First-principles data

crystal, system, functional, remark, formation energy spread (1σ) over sites at charge +1 [eV]
O-site F dopant in a-InGaZnO4 (270 K/ps quench), "Fermi level at the conduction band minimum, against ½F2 and ½O2", DD-PBE0, a learned potential made the glass; not checked against measurements, 0.38